Computed values

Compound	Space group	System	Functional	Remark	Specific surface energy [J/m^2]
tetragonal AlAgMg₂S₄	#121	(100) surface plane, 11.3 Å film	hybrid DFT (HSE06)	-	0.86
tetragonal Cu₂Ag₃	#129	(101) surface plane, 5.6 Å film	MACE-MPA-0 (machine-learned potential)	-	0.93
tetragonal Mo₃Ta₂	#123	(110) surface plane, 9.0 Å film	r²SCAN+SOC	doubtful: it includes the strain energy of another functional's geometry	2.94
monoclinic Sc₃Se₂S₂	#12	(110) surface plane, 3.5 Å film	MACE-MPA-0 (machine-learned potential)	-	0.62
tetragonal Ru₃Ta₂La	#123	(110) surface plane, 6.6 Å film	PET-OMAD-S (machine-learned potential)	-	2.00
orthorhombic Mo₅NbTi	#42	(100) surface plane, 7.9 Å film	DFT (PBEsol)	-	3.23
orthorhombic NiCo₄	#71	(001) surface plane, 18.3 Å film	LDA (VWN)	doubtful: it includes the strain energy of another functional's geometry	3.23
tetragonal ZnCu₂I₄	#121	(101) surface plane, 15.9 Å film	hybrid DFT (HSE06)	-	0.07
cubic InAg₂Zr	#225	(110) surface plane, 9.5 Å film	DFT (r2SCAN)	-	1.25
tetragonal ordered In₀.₂Ga₀.₈As₀.₄Sb₀.₆	#119	(100) surface plane, 6.4 Å film	hybrid DFT (HSE06)	doubtful: it includes the strain energy of another functional's geometry	0.54
monoclinic Cd₂SrK₂O₄	#12	(010) surface plane, 3.7 Å film	DFT (PBEsol)	-	0.53
tetragonal Pd₃NbZr₄	#123	(110) surface plane, 12.0 Å film	DFT (PBEsol)	-	1.75
Sr2Ni4GeSi	P-3m1	(10-10) surface, 10.5 Å film	PET-OMat-S (machine-learned potential)	-	1.36
rhombohedral Al₄AgLaGe₂	#166	(10-10) surface plane, 6.1 Å film	mBEEF	doubtful: it includes the strain energy of another functional's geometry	1.10
orthorhombic Ir₂Cr	#63	(001) surface plane, 4.2 Å film	r²SCAN+rVV10	-	3.02
tetragonal NiCuLaGe₂	#129	(100) surface plane, 8.4 Å film	r²SCAN+rVV10	-	1.57
hexagonal Al₃Au₂IrHf₃	#189	(10-10) surface plane, 5.8 Å film	DFT (r2SCAN)	-	2.08
tetragonal YMg₅Ca₂	#139	(100) surface plane, 8.0 Å film	DFT (r2SCAN)	-	0.74
tetragonal Li₂RbF₃	#139	(100) surface plane, 7.7 Å film	hybrid DFT (HSE06)	-	0.38
orthorhombic RhZrGe	#62	(010) surface plane, 4.0 Å film	DFT-LDA	doubtful: it includes the strain energy of another functional's geometry	2.20
tetragonal Nb₄TaCN₄	#107	(110) surface plane, 8.8 Å film	DFT (PBEsol)	-	1.44
tetragonal WCo₂Si₂	#139	(100) surface plane, 5.3 Å film	DFT (PBEsol)	-	2.64
trigonal PbLaSbO₆	#149	(11-20) surface plane, 10.9 Å film	hybrid DFT (HSE06)	-	1.11
monoclinic BiIrP	#14	(001) surface plane, 11.7 Å film	DFT (r2SCAN)	-	1.16